Calculated properties

In₂Ga₃Sb₅ (I-4m2, No. 119), (100) surface, 6.7 Å film
functional: r2SCAN
ionization energy: 4.71 eV